| crystal | symmetry | case | theory | remark | defect formation energy [eV] |
|---|---|---|---|---|---|
| In₂NP | No. 25 | neutral In vacancy defect (next to 4 P), pure-element reservoirs, 24-atom supercell | r2SCAN+D4 | doubtful: it includes the strain energy of another functional's geometry | 2.6 |